First-principles data

[r2SCAN+U] Co₃TeO₆ (C2/c): magnetization M = 0.00 μB per atom
[r2SCAN] MnFe₂Ga₃ (Cmmm): mean atomic volume = 13.2 Å3/atom
[AFQMC on cohesion (against r2SCAN+rVV10)] ordered GaSb₀.₅P₀.₅ (I4̄2d): cohesive energy correction ΔE_coh from AFQMC = -0.03 eV atom⁻¹
[r2SCAN] (101̄1)-oriented Sr₃Co₂O₆ surface (R3̄c) (remark: may be polar): surface energy per unit area = 1.11 J/m2
[r2SCAN+DMFT at 600 K] Ba₄Ta₄O₁₁ (P4/mmm): minimum of the magnetic-ion character at the VBM and at the CBM (DMFT, 0 if gapless or if the gap is set by a wide band) = 0.00 %
[r2SCAN+rVV10] LiMgAs (P4/nmm): calculated density = 2.97 g/cc, energy of cohesion = 3.03 eV atom⁻¹
[PBEsol+DMFT at 600 K with a fixed double counting] Heusler Ni₂NbSn: minimum of the magnetic-ion character at the VBM and at the CBM (DMFT, 0 if gapless or if the gap is set by a wide band) = 0.00 %
[r2SCAN+U] Mn₂FeCr₃O₈ (R3̄m): modulus of rigidity (G) = 65 GPa, elastic modulus = 173 GPa
[r2SCAN+rVV10] BiInS₂ (P2₁/m): calculated density = 6.24 g/cc, energy above the lowest-energy combination of other phases = 26 meV per atom, energy of cohesion = 3.37 eV atom⁻¹, density of states at the Fermi level = 0.13 per eV per atom
[r2SCAN+U+rVV10] Ca₂V₃O₈ (C2/m): mean atomic volume = 11.9 Å3/atom
[r2SCAN] InAlO₃ (R3c): calculated density = 6.20 g/cc, energy above the lowest-energy combination of other phases = 60 meV per atom, energy of cohesion = 5.42 eV atom⁻¹
[r2SCAN] ZnBe₃Te₄ (I4̄2m): heat of formation = -0.48 eV atom⁻¹